r²SCAN with HSE06 band edges gives Mg incorporated on the In sublattice (Mg_In) in Al7InN8 (Cm) (remark: further charges may be stable) a number of unpaired electrons in the 0 charge state of 1 and a number of unpaired electrons in the -1 charge state of 0.00.
r2SCAN meta-GGA predicts that the (100) surface of NpOs2 (Fd-3m) (ending in half a plane of Os over Np) has a vacuum work function of 3.32 eV.
HSE06 hybrid DFT gives Al on Zn's site next to interstitial H in wurtzite ZnO (P63mc) a complex binding energy (isolated defects minus complex) for Fermi level at the valence band maximum of -0.53 eV, a complex binding energy (isolated defects minus complex) for Fermi level in the middle of the gap of -0.53 eV, a complex binding energy (isolated defects minus complex) for Fermi level at the conduction band minimum of -0.53 eV and a complex binding energy (isolated defects minus complex) for neutral pair from neutral constituents of -0.53 eV.
r2SCAN meta-GGA predicts that the Al4Ir5Mn (001) surface (P4/mmm) (Ir termination above Al and, on the other side, Mn termination above Ir) has a mean surface energy γ of 2.50 J/m^2 and a mean tensile surface stress averaged over in-plane directions of 2.5 N/m.